Simulation summary

Within MACE-MPA-0 (machine-learned potential), ordered PbGe0.5Si0.5S4 (C2/m, No. 12) (remark: without LO-TO splitting) is found to have a highest zone-center phonon frequency of 354 cm-1.

Within MGGAC, Hf2IClBr4 (Pm) is found to have a calculated band gap of 0.37 eV.